1. InCrTaO6 (P42nm): r2SCAN+U saturation magnetisation μ_0M_s 0.23 T
2. AuGeSb (#5): r2SCAN+rVV10 unsigned quadrupole coupling constant (QCC) of Sb 150 MHz, highest-frequency Sb NQR line 44.2 MHz